rhombohedral KHfTe$_2$ (space group R3m); HISS; volume: 30.9 Å³/atom
Cs2SrMnBr6 (space group P-3m1), (10-10) surface, 20.0 Å film; r2SCAN; ionization energy: 5.36 eV
hexagonal MoNi$_3$ (10$\bar{1}$0) surface (space group P6$_3$/mmc), 13.0 Å film; HSE06 (remark: doubtful: it includes the strain energy of another functional's geometry); surface energy: 2.43 J/m2
monoclinic Cd$_2$Ga$_8$P$_8$SeS (space group Pm); SevenNet-l3i5+D3(BJ) (machine-learned potential); energy of formation: -0.41 eV/atom
tetragonal SrRhGa (100) surface (space group P4/nmm), 17.4 Å film; HSE06; density of states within about 0.2 eV of the Fermi level: 0.383 states/eV per atom
monoclinic La$_4$Bi$_2$AsN$_2$ (010) surface (space group C2/m), 6.2 Å film; HSE06; calculated band gap: 0.00 eV
In2Al4N3P3 (space group Cm); PBEsol; density of states within about 0.4 eV of the Fermi level: 0.130 states/eV per atom; shear modulus (Hill average): 39.34 GPa; Young's modulus (Hill average): 104.6 GPa; Poisson's ratio (Hill average): 0.329; Vickers hardness (empirical estimate): 5.940 GPa
CuCdGaS3 (space group Cm), (010) surface, 7.7 Å film; r2SCAN; ionization energy: 5.39 eV